{"formula": "NbLi2H7", "sg": "I4/mmm", "xc": "a learned potential", "ΔE (lowest other structure found in a search minus this crystal, both relaxed by MLIP only) [meV atom⁻¹]": -78}
{"formula": "TcCu2O4Cl3", "sg": "C2", "xc": "a learned potential", "ΔE (lowest other structure found in a search minus this crystal, both relaxed by MLIP only) [meV atom⁻¹]": -30}